Calculated properties

Compound  System  Theory  Remark  Summed infrared intensity of their stretches (after the step, field normal to the surface) [km/mol]
hydroxylated (101) face of α-cristobalite SiO2 with 4.9 OH nm⁻² present as single silanols  those unreacted O-H bonds that were held in place (4 per cell) around the step O-Hf(C5H5)2Cl* + H2O → O-Hf(C5H5)2(OH)* + HCl (earlier: HfCp2Cl2 binds at O-H and loses Cl as HCl), supercell cross-section 1.6 nm²  finite-field PBEsol  not checked against measurements; another conformer than in r2SCAN+rVV10; the product may have lower forms; each bond is taken as a local mode  144